DFT (r2SCAN) run on monoclinic NiKP2O7 [P2_1/c, No. 14] (remark: the magnetic order is undecided) finished: magnetic moment = 0.00 Bohr magnetons per atom
r2SCAN+rVV10 run on orthorhombic AlGaNi2S5 [Pmma, No. 51] finished: magnetic moment = 0.00 Bohr magnetons per atom
DFT (r2SCAN) run on tetragonal Ni4Cr3V9 [P-42m, No. 111] finished: magnetic moment = 0.01 Bohr magnetons per atom
r2SCAN+U run on triclinic ScCoNiF7 [P-1, No. 2] (remark: the magnetic order is undecided) finished: magnetic moment = 0.30 Bohr magnetons per atom
DFT (r2SCAN) run on SrBe3O4 [P-62c] finished: magnetic moment = 0.00 Bohr magnetons per atom
r2SCAN+U run on orthorhombic barium manganese fluoride [Cmc2_1, No. 36] finished: magnetic moment = 0.00 Bohr magnetons per atom
r2SCAN+rVV10 run on tetragonal AlScBaTe4 [I-4, No. 82] finished: magnetic moment = 0.00 Bohr magnetons per atom
DFT (r2SCAN) run on xenotime-type scandium arsenate finished: magnetic moment = 0.00 Bohr magnetons per atom
DFT (r2SCAN) run on orthorhombic Ag2Pd5Si3 [Pmc2_1, No. 26] finished: magnetic moment = 0.00 Bohr magnetons per atom
DFT (r2SCAN) run on orthorhombic GaIrAg2 [Amm2, No. 38] finished: magnetic moment = 0.00 Bohr magnetons per atom
r2SCAN+U run on monoclinic Fe5O7 [Cm, No. 8] finished: magnetic moment = 0.33 Bohr magnetons per atom
DFT (r2SCAN) run on orthorhombic ScMnMg3N4 [Pmc2_1, No. 26] (remark: the magnetic order is undecided) finished: magnetic moment = 0.00 Bohr magnetons per atom
r2SCAN+U run on monoclinic V2FeLiO7 [Cc, No. 9] finished: magnetic moment = 0.00 Bohr magnetons per atom
DFT (r2SCAN) run on rhombohedral MnCr3B8 [R-3m, No. 166] finished: magnetic moment = 0.07 Bohr magnetons per atom
r2SCAN+rVV10 run on monoclinic Zn3Cu2S4 [Cm, No. 8] finished: magnetic moment = 0.00 Bohr magnetons per atom
DFT (r2SCAN) run on rhombohedral Ru3MnSi4 [R3, No. 146] finished: magnetic moment = 0.39 Bohr magnetons per atom